Calculations on MnCu2 (space group Pnma) (on the lattice of MnPt2) with BEEF-vdW yield a net magnetic moment μ of 0.0 μ_B/atom.